Simulation summary

[r2SCAN+rVV10] 6-layer WSe2 stacked AbA BcB AbA CaC BcB CaC from bottom to top, anion positions in capital letters, lowest atomic plane first (remark: not checked against measurements): proportion of the valence-band-edge state localised in layer 6 from the bottom = 0.00 %, conduction band edge at a fraction 0.56 of the path from Γ to K with respect to the vacuum level above the slab = -3.818 eV, fraction of the CBM state localized on layer 1 from the bottom = 1 %, fraction of the CBM state localized on layer 2 from the bottom = 4 %, fraction of the CBM state localized on layer 3 from the bottom = 14 %, fraction of the CBM state localized on layer 4 from the bottom = 31 %